Task: estimate the PBEsol+DMFT result for cubic Co8N [Fm-3m].
Answer: maximum long-time d-shell magnetic moment in the paramagnetic phase 1.297 μ_B, highest instantaneous on-site magnetic moment of the d electrons 1.783 μ_B and quasiparticle mass renormalisation 2.572

Task: estimate the PBEsol+DMFT result for rhombohedral TiFe3CoAu [R3m].
Answer: maximum long-time d-shell magnetic moment in the paramagnetic phase 1.674 μ_B, highest instantaneous on-site magnetic moment of the d electrons 2.300 μ_B and quasiparticle mass renormalisation 3.453

Task: estimate the PBEsol+DMFT result for orthorhombic Pd2Au [Immm].
Answer: maximum long-time d-shell magnetic moment in the paramagnetic phase 0.093 μ_B, highest instantaneous on-site magnetic moment of the d electrons 0.670 μ_B and quasiparticle mass renormalisation 1.152

Task: estimate the PBEsol+DMFT result for hexagonal CuF3 [P6322] (-3% biaxial strain in (10-10), no Poisson relaxation).
Answer: maximum long-time d-shell magnetic moment in the paramagnetic phase 1.777 μ_B and highest instantaneous on-site magnetic moment of the d electrons 1.829 μ_B

Q: What does PBEsol+DMFT give for tetragonal Nb4CuSn [I422]?
A: The maximum long-time d-shell magnetic moment in the paramagnetic phase is 0.123 μ_B, the highest instantaneous on-site magnetic moment of the d electrons is 1.774 μ_B and the quasiparticle mass renormalisation is 1.126.

Task: estimate the PBEsol+DMFT result for trigonal ordered Hf0.75Ti0.25P [P3m1] (at 7.5 GPa).
Answer: maximum long-time d-shell magnetic moment in the paramagnetic phase 0.086 μ_B, highest instantaneous on-site magnetic moment of the d electrons 1.603 μ_B and quasiparticle mass renormalisation 1.053

Q: What does PBEsol+DMFT give for Y2Ru4Ge2AsP [Amm2]?
A: The maximum long-time d-shell magnetic moment in the paramagnetic phase is 0.041 μ_B, the highest instantaneous on-site magnetic moment of the d electrons is 1.446 μ_B and the quasiparticle mass renormalisation is 1.076.

Q: What does PBEsol+DMFT give for Ir2Cu2Ni [R-3m]?
A: The maximum long-time d-shell magnetic moment in the paramagnetic phase is 0.277 μ_B, the highest instantaneous on-site magnetic moment of the d electrons is 1.017 μ_B and the quasiparticle mass renormalisation is 1.439.

Task: estimate the PBEsol+DMFT result for tetragonal Mg2YFe2 [I4/mmm].
Answer: maximum long-time d-shell magnetic moment in the paramagnetic phase 1.772 μ_B, highest instantaneous on-site magnetic moment of the d electrons 2.272 μ_B and quasiparticle mass renormalisation 4.373

Task: estimate the PBEsol+DMFT result for monoclinic SnHfV2S8 [P2/m].
Answer: maximum long-time d-shell magnetic moment in the paramagnetic phase 1.140 μ_B, highest instantaneous on-site magnetic moment of the d electrons 1.986 μ_B and quasiparticle mass renormalisation 1.846

Task: estimate the PBEsol+DMFT result for CuSnSeS2 [C2/m] (on the lattice of PdSnSeS2).
Answer: maximum long-time d-shell magnetic moment in the paramagnetic phase 0.044 μ_B, highest instantaneous on-site magnetic moment of the d electrons 0.455 μ_B and quasiparticle mass renormalisation 1.017

Task: estimate the PBEsol+DMFT result for tetragonal SrCuO2 (+3.6% [110] uniaxial strain).
Answer: maximum long-time d-shell magnetic moment in the paramagnetic phase 0.119 μ_B, highest instantaneous on-site magnetic moment of the d electrons 0.721 μ_B and quasiparticle mass renormalisation 1.405

Task: estimate the PBEsol+DMFT result for cubic Ti3Sn [Pm-3m] (-0.5% [111] uniaxial strain).
Answer: maximum long-time d-shell magnetic moment in the paramagnetic phase 0.365 μ_B, highest instantaneous on-site magnetic moment of the d electrons 1.698 μ_B and quasiparticle mass renormalisation 1.339

Q: What does PBEsol+DMFT give for D022 VPt3 (-0.75% [110] uniaxial strain)?
A: The maximum long-time d-shell magnetic moment in the paramagnetic phase is 0.649 μ_B, the highest instantaneous on-site magnetic moment of the d electrons is 1.976 μ_B and the quasiparticle mass renormalisation is 1.406.

Q: What does PBEsol+DMFT give for monoclinic ordered Zr0.5Ti0.5Se3 [Pm]?
A: The maximum long-time d-shell magnetic moment in the paramagnetic phase is 0.065 μ_B and the highest instantaneous on-site magnetic moment of the d electrons is 1.503 μ_B.

Q: What does PBEsol+DMFT give for α-Ti [P63/mmc]?
A: The maximum long-time d-shell magnetic moment in the paramagnetic phase is 0.131 μ_B, the highest instantaneous on-site magnetic moment of the d electrons is 1.676 μ_B and the quasiparticle mass renormalisation is 1.206.

Task: estimate the PBEsol+DMFT result for La2YRh3C6 [C2].
Answer: maximum long-time d-shell magnetic moment in the paramagnetic phase 0.035 μ_B, highest instantaneous on-site magnetic moment of the d electrons 1.248 μ_B and quasiparticle mass renormalisation 1.042

Q: What does PBEsol+DMFT give for cubic Ni2As [Fm-3m]?
A: The maximum long-time d-shell magnetic moment in the paramagnetic phase is 0.089 μ_B, the highest instantaneous on-site magnetic moment of the d electrons is 1.002 μ_B and the quasiparticle mass renormalisation is 1.402.

Q: What does PBEsol+DMFT give for trigonal V4As2CN [P-3m1]?
A: The maximum long-time d-shell magnetic moment in the paramagnetic phase is 0.306 μ_B, the highest instantaneous on-site magnetic moment of the d electrons is 1.842 μ_B and the quasiparticle mass renormalisation is 1.323.

Q: What does PBEsol+DMFT give for tetragonal ScNb2Si [P4/mmm]?
A: The maximum long-time d-shell magnetic moment in the paramagnetic phase is 0.121 μ_B, the highest instantaneous on-site magnetic moment of the d electrons is 1.725 μ_B and the quasiparticle mass renormalisation is 1.095.

Q: What does PBEsol+DMFT give for CaMnSi2O6 [R-3] (-3% uniaxial strain along [11-20], other dimensions held)?
A: The maximum long-time d-shell magnetic moment in the paramagnetic phase is 4.860 μ_B and the highest instantaneous on-site magnetic moment of the d electrons is 4.874 μ_B.

Task: estimate the PBEsol+DMFT result for trigonal TiMnTe4 [P-3m1] (at 0.5 GPa).
Answer: maximum long-time d-shell magnetic moment in the paramagnetic phase 3.060 μ_B and highest instantaneous on-site magnetic moment of the d electrons 3.300 μ_B

Task: estimate the PBEsol+DMFT result for rhombohedral ScNiF6 [R-3].
Answer: maximum long-time d-shell magnetic moment in the paramagnetic phase 2.813 μ_B and highest instantaneous on-site magnetic moment of the d electrons 2.842 μ_B

Q: What does PBEsol+DMFT give for orthorhombic Sc3Zr2TiCo6 [Cmmm]?
A: The maximum long-time d-shell magnetic moment in the paramagnetic phase is 0.400 μ_B, the highest instantaneous on-site magnetic moment of the d electrons is 1.608 μ_B and the quasiparticle mass renormalisation is 1.680.